## YSc$_7$N$_8$ (yttrium scandium nitride) [P2/m], -3% biaxial strain in the (001) plane
PBEsol results
volume: 11.0 Å³ per atom

## GeSi$_2$C$_2$ [R3m]
rVV10 results
volume: 13.7 Å³ per atom

## TiV$_2$NbO$_8$ (titanium vanadium niobium oxide) [Cmm2]
PBEsol results
longest distance from V to its first shell of neighbours: 2.020 Å

## Ge3HfF10 [Pmmm]
PBE results
mean electron mass: 0.54 electron masses

## ordered Sn$_{0.5}$Si$_{0.5}$O$_2$ [Cmmm], -0.75% biaxial strain in the (010) plane
PBEsol results
lowest optical phonon at the zone centre (negative if imaginary): 120.1 cm⁻¹
mean electronic relative permittivity: 4.016

## HfTi$_5$N$_6$ (hafnium titanium nitride) [C2/m]
RPBE results
calculated band gap: 0.00 eV

## ScGaP$_2$ (scandium gallium phosphide) [P3m1]
PBEsol results
mean electron mass: 0.78 electron masses

## TaNb$_5$As$_3$P$_3$ [Cm], +3.6% shear strain between [010] and [001]
PBEsol results
density of states within about 0.4 eV of the Fermi level: 0.269 states/eV per atom
energy relative to the unstrained cell: 12.70 meV/atom
shear stress: 6.917 GPa

## TlBiO$_3$ (thallium bismuth oxide) [Pbcm]
r2SCAN results
hole mass (harmonic mean over directions): 1.337 m_e

## InGaAlAs3 [Cm]
PBE+D3 results
mean electron mass: 0.03 electron masses

## Fe4Co3Pd [Im-3m]
LDA results
volume: 11.2 Å³ per atom

## SnGeO2 [P4/nmm], +3% biaxial strain in the (001) plane
LDA results
volume: 15.6 Å³ per atom

## Fe4SeTe3 [P3m1], on the lattice of Mn4SeTe3
PBE results
mean distance to the nearest neighbour: 2.796 Å
mean distance from the Fe site to its first shell of neighbours: 2.822 Å

## ZnVO$_2$S [P4/mmm]
PBE results
calculated band gap: 0.00 eV

## GaAlPSb [Pm], on the lattice of GaAlAsSb
PBE results
remark: doubtful: the gap is so narrow that the bands may be crossed or inverted
calculated band gap: 0.02 eV

## ordered Mo$_{0.5}$W$_{0.5}$S$_3$ [P4mm]
PBE results
density of states within about 0.2 eV of the Fermi level: 0.251 states/eV per atom

## Fe2PtCo [Pmmm]
PBEsol results
volume: 12.2 Å³ per atom

## Pb₂RuSnO₆ [P4/mmm]
PBEsol results
density of states within about 0.2 eV of the Fermi level: 0.354 states/eV per atom
spin polarisation near the Fermi level: 11.17 %
largest spin moment on one atom: 0.781 μB

## HfW$_3$Mo$_2$N$_6$ (hafnium tungsten molybdenum nitride) [C2/m], at 6 GPa
PW91 results
density of states within about 0.4 eV of the Fermi level: 0.371 states/eV per atom

## Mg$_2$ZnO$_3$ (magnesium zinc oxide) [P-6m2], +1% biaxial strain in the (0001) plane, other dimensions held
PET-OMAD-S (machine-learned potential) results
energy relative to the unstrained cell: 2.075 meV/atom
mean in-plane stress, positive in tension: 2.920 GPa

## RuIr2NbO8 [Cmm2]
CHGNet 0.3.0 (machine-learned potential) results
volume: 11.3 Å³ per atom

## cubic strontium titanium trioxide [Pm-3m]
PBEsol results
calculated smallest direct gap: 2.140 eV
lab value: smallest direct gap = 3.75 eV (cubic perovskite)

## TiO2-II [Pbcn], +1% uniaxial strain along [001]
PBEsol results
remark: without LO-TO splitting
top optical phonon: 804 cm⁻¹
lab value: unstrained TiO2 (rutile, P42/mnm): highest zone-centre phonon = 826 cm⁻¹ (Raman-active B2g mode)

## BaZrAg$_2$Sb$_4$ (barium zirconium silver antimonide) [P4mm]
PW91 results
density of states within about 0.2 eV of the Fermi level: 0.372 states/eV per atom